PdCuIn2 [P4/mmm] by PET-OMat-S (machine-learned potential) => lowest zone-center optical phonon frequency (negative if imaginary) 81.99 cm^-1
AlGa2NSb2 [Imm2] by r²SCAN => lowest zone-center optical phonon frequency (negative if imaginary) 50.73 cm^-1
Ni2HfMg [Fm-3m] by AM05 => lowest zone-center optical phonon frequency (negative if imaginary) 139.0 cm^-1
W3Ta2Zr [P2/m] by PBEsol => lowest zone-center optical phonon frequency (negative if imaginary) 89.62 cm^-1, e-ph coupling constant 0.721, electron mean free path at 300 K 4.952 nm
kesterite-type ZnCu2GeS4 by PBEsol => lowest zone-center optical phonon frequency (negative if imaginary) 80.49 cm^-1
LuFrTe2 [P63/mmc] by r²SCAN => lowest zone-center optical phonon frequency (negative if imaginary) 24.75 cm^-1, mean electronic dielectric constant ε∞ 6.046, n∞ (orientational average) 2.459, signed birefringence (nε − nω) -0.181
Zn4CdSeTe4 [R3m], (10-10)-plane biaxial strain: -1.2% by PBEsol => lowest zone-center optical phonon frequency (negative if imaginary) 24.24 cm^-1
Sr4Ga2Al [R-3m] by SevenNet-0 (machine-learned potential) => lowest zone-center optical phonon frequency (negative if imaginary) -30.57 cm^-1
Hg4CdSSeTe3 [Cm] by PBEsol => lowest zone-center optical phonon frequency (negative if imaginary) 18.48 cm^-1
1T-PtSe2, using the CrSe2 cell parameters by r2SCAN+rVV10 => lowest zone-center optical phonon frequency (negative if imaginary) 184.1 cm^-1
SrCaAuSb [F-43m] by MACE-MPA-0 (machine-learned potential) => lowest zone-center optical phonon frequency (negative if imaginary) 56.74 cm^-1
W2MoN6 [C222] by PBEsol => lowest zone-center optical phonon frequency (negative if imaginary) 41.19 cm^-1
Ni5Fe4 [I4/mmm] by MACE-MPA-0 (machine-learned potential) => lowest zone-center optical phonon frequency (negative if imaginary) 148.4 cm^-1
MgCd3Zn2Se6 [P3m1], +1.6% biaxial strain in the (11-20) plane by HSE06 => lowest zone-center optical phonon frequency (negative if imaginary) 24.53 cm^-1
NiCaGeSi2 [I4mm] by HISS => lowest zone-center optical phonon frequency (negative if imaginary) 100.8 cm^-1
Sr2Se3 [I41md], pressure: 2 GPa by PBEsol => lowest zone-center optical phonon frequency (negative if imaginary) 25.66 cm^-1